First-principles data

Formula & System & Method & Remark & Result \\
\hline
the reaction ring-C5* → CCCCC* on Ru(10-15) & ring-C5: a ring of bare carbon atoms & RPBE//rev-vdW-DF2 & not checked against measurements & reaction energy (each species adsorbed separately) -1.76 eV \\
amorphous InGaZnO₄ (6.9 OH/nm²) & etch step HCl(g) → Cl (on 1 Ga) + H (on 1 O) (HCl splitting its H-Cl bond, starting over Zn and O), 1.16 nm² cell & rev-vdW-DF2//r2SCAN+rVV10 & not checked against measurements; one patch of a glass that a learned potential made; the surface is metastable, as it has a lower form & reaction energy (from the separated reactants to the product) -0.98 eV \\
the reaction SiFCH3* → SiCH3* + F* on Si-terminated PtSi(011) (axes b < a < c) & - & r2SCAN+rVV10//rev-vdW-DF2 & not checked against measurements & reaction energy (each species adsorbed separately) -0.49 eV \\
β-Si₃N₄(0001) terminated with 6.0 NH₂/nm² and 6.0 NH/nm² & etch step (*N)2SiF2 + H2O(g) → (*N)SiF2(OH) + *NH (H2O breaking the Si-N back bond; once the site has reacted with 1 HF; the site also has a dative bond to *NH2), 1.50 nm² cell & RPBE//r2SCAN+rVV10 & not checked against measurements; other bonds change too & reaction energy (from the separated reactants to the product, at the best site found) -0.98 eV \\
clean TiN(100) & reaction MoCl5 → MoCl4* + Cl* at a full inhibitor layer of ethanol (bound by EtOH → C2H5O* + ½ H2; 6.7 per nm²), less one molecule per cell,, 1.78 nm² cell & optB88-vdW//r2SCAN+rVV10 & not checked against measurements; a product has no bond to the surface, and might desorb; its electronic state is in doubt & reaction energy (from the separated reactants to the adsorbed products) -2.02 eV \\
F-covered Re(0001) (1.0 F atoms per nm² on the terrace) & etch step *ReF3 + *F → ReF4(g) (the Re is an adatom, and takes F from the terrace), 1.05 nm² cell & rev-vdW-DF2//r2SCAN+rVV10 & not checked against measurements & reaction energy (to the adsorbed products, before desorption) 0.48 eV; reaction energy (to the adsorbed product in its lowest form found) 0.37 eV \\
Mo(NH)F₃* → MoF₃* + NH* on the Mo/N-terminated β-Mo₂N(001) surface & - & r2SCAN+rVV10//rev-vdW-DF2 & this method puts whole depositions too far uphill & reaction energy (each species adsorbed separately) 0.68 eV \\
amorphous MoO3 with 4.1 OH per nm² (a model of molybdenum's native oxide) & reaction O-H* + HfCl4 → O-HfCl3* + HCl at a full inhibitor layer of 3-hexyne (bound by hexyne + H* → C6H11*; 2.7 per nm²), less one molecule per cell,, 1.46 nm² cell & rev-vdW-DF2//r2SCAN+rVV10 & not checked against measurements; a surface atom is drawn up, over an unknown barrier; one patch of a glass that a learned potential made & reaction energy (from the separated reactants to the separated products) 0.07 eV \\
CHCHCHCHCHCHCC* → CHCHCHCC* + CHCHCH* on Cu(111) & - & RPBE//rev-vdW-DF2 & not checked against measurements & reaction energy (each species adsorbed separately) 0.93 eV \\
CH₃C(O)CHC(CH₂)O* → CH₃C(O)CHCCH₂* + O* on the Si-terminated NiSi₂(111) surface & - & optB88-vdW//rev-vdW-DF2 & not checked against measurements & reaction energy (each species adsorbed separately) 0.07 eV \\
the reaction ScCl* → Sc* + Cl* on Al/Sc-terminated Al3Sc(111) precovered with 12.1 N per nm² & 1.16 nm² cell & optB88-vdW//rev-vdW-DF2 & this method puts whole depositions too far uphill; the surface itself rearranges; the layer rearranges into a higher form than its reference, and a lower one may exist; the layer rearranges into a lower form than its reference; the layer has a lower arrangement that the search missed; may include a further rebuilding of the surface & reaction energy (each species adsorbed separately) 0.50 eV \\
reaction Rh(CH3C(O)CC(CH3)O)(acac)* → Rh(acac)* + CH3C(O)CC(CH3)O* on Al/Rh-terminated RhAl(110) & acac: acetylacetonate & rev-vdW-DF2 & this method puts whole depositions too far uphill & reaction energy (each species adsorbed separately) -0.26 eV \\